crystal, space group, case, theory, cell volume per atom [Å³ per atom]
Nb4InGa, C2/m, -, AM05, 17.9
Au2InY3, P4/mmm, ε_biax = +2% in the (100) plane, PET-OMat-S (machine-learned potential), 25.0
ordered BaS0.5Te0.5, P4/mmm, -, vdW-DF-C09, 37.0
Cs2F4V, I4/mmm, -, r2SCAN+D3(BJ), 18.8
K2NbO6Ti, Fm-3m, -, PBEsol, 12.3
S5Ta2TeW, P3m1, -, vdW-DF3-opt2, 19.6
Ag2CuF6Ga, C2/m, -, PBEsol, 13.4
GaLaSe2, P2_1, -, PET-MAD-S 1.6 (machine-learned potential), 25.8